Simulation summary

Compound & Symmetry & System & Theory & Remark & Result \\
\hline
AuAl2 & Fm-3m & Au vacancy & r2SCAN + dilute-defect thermodynamics & this method missed its lab check on diffusion in compounds & apparent activation energy of defect formation at 300 °C in the perfectly stoichiometric compound 2.21 eV; effective formation energy at 300 °C with 0.2 at.% excess Al 1.27 eV; effective formation energy at 300 °C with 0.2 at.% excess Au 3.15 eV \\
gas-phase ion-pair formation e⁻ + SiEt2Cl2 → SiEtCl2⁻ + C2H5⁺ + e⁻ & - & - & B2GP-PLYP-D3(BJ)//ωB97X-D3(BJ) & not checked against measurements & 0 K thermochemical limit for the reaction 9.71 eV \\
elementary step SiH2CH2CHCH2* + * → SiHCH2CHCH2* + H* on CoSi2(111) with Si termination & - & - & harmonic transition-state theory on rev-vdW-DF2 & this method missed its lab check on barriers & decadic logarithm of the forward rate coefficient in s⁻¹ at 200 °C 10.2; decadic logarithm of the forward rate coefficient in s⁻¹ at 300 °C 10.7; decadic logarithm of the forward rate coefficient in s⁻¹ at 400 °C 11.0; log₁₀(k_−1/s⁻¹), reverse step, per site with θ = 1 for each reacting adsorbate, T = 300 °C 8.5 \\
polar orthorhombic HfO2 & No. 29 & Mn atom occupying a Hf lattice site (MnHf) & r2SCAN meta-GGA & - & r_min(Mn–O), charge state q = +1 1.90 Å; displacement of Mn from the lattice site in charge state +1 0.34 Å; r_min(Mn–O), charge state q = -2 2.07 Å; displacement of Mn from the lattice site in charge state -2 0.11 Å \\
Ce-doped rutile TiO2 (4 Ce replacing Ti in 8 formula units) & - & one quasi-random cell, stress-free, space group P1, the ideal rutile cell's axes a ≤ b & DFT (PBEsol) & not checked against measurements; the rutile cell is partly reconstructed; the cell is polar, so this may be a frozen ferroelectric's response; undoped rutile TiO2 comes out much too soft; includes local shifts around the defects & P_ion (formal charges) 23.0 μC cm⁻² \\
AlN(0001) with 0.75 ML NH2 + 0.25 ML NH3 on the surface Al atoms & - & reaction N-H* + MoO2Br2 → N-MoO2Br* + HBr, 1.00 nm² cell & r2SCAN+rVV10 & not checked against measurements; the adsorbed by-product has given its proton to another atom; the polar slab has an unscreened field & reaction energy with the products still adsorbed, referenced to the separated reactants -0.44 eV; product desorption energy 0.72 eV \\
InMe3 adsorbed on hydroxylated bixbyite In2O3(111), with 3.4 bridging OH per nm² & - & coverage 0.56 per nm², intact & r2SCAN+rVV10 & not checked against measurements; at best metastable, as a reacted form is lower in r2SCAN+rVV10 & adsorption energy E_ads (negative = exothermic) -1.56 eV \\
Rh–Ag pair (neutral atoms, isolated) & - & lowest electronic state found, classical scattering by the repulsive part of the potential, by centre-of-mass energy & scalar-relativistic PBE0 & not checked against measurements & σMT(E = 100 eV) 4.97 Å²; σMT(E = 300 eV) 3.19 Å²; σMT(E = 1000 eV) 1.83 Å²; σMT(E = 3000 eV) 1.02 Å² \\
second intermediate in the aqueous cleavage of the Si-N bond of SiF3-N(SiH3)2 (a cluster model of silicon nitride) by H3PO4 with H3O⁺ & - & 3 further explicit waters, etchant at 1 mol/L, its parts already together, associative path; at this point: adduct & ωB97M-V/SMD//B3LYP-D4 & - & bond order (Wiberg) of the Si–N linkage to the departing fragment 0.46; IAO charge on the central Si atom 2.01 e; leaving N atom charge (IAO) -1.10 e; WBI(Si–O, new bond) 0.65 \\
β-Ga2O3 & - & Be atom occupying a Ga lattice site (BeGa), tetrahedral Ga site, charge -1, no free-carrier scattering, 1e20 defects/cm³ & r2SCAN + T-matrix and Boltzmann transport & this method missed its lab check on dopants that give free carriers; the defect's scattering is probably a little low; the change in the bonds probably reaches beyond the atoms calculated; the longest shear waves are probably too slow & average defect scattering rate of 1 THz phonons from the force-constant difference alone 0.052 ns⁻¹ \\
pre-reaction complex of the gas-phase reaction Si(CH3)3(OCH3) + B(OH)(OSiH3)2 → Si(CH3)3(OB(OSiH3)2) + CH3OH & - & singlet; second reactant: a molecular model of boron's hydroxyl; surface modeled: silica & ωB97X-D3(BJ) & - & hydrogen–oxygen distance for the bond that the reaction forms 1.75 Å; H–O Mayer BO (bond made in the reaction) 0.07 \\
C diffusion into the Mo(110) surface & - & 1.8 C atoms/nm², from its most stable site up to 2.15 Å deep to that 2.15 to 4.3 Å deep & BEEF-vdW on rescaled rev-vdW-DF2 geometries & - & overall barrier height excluding zero-point energy 2.04 eV \\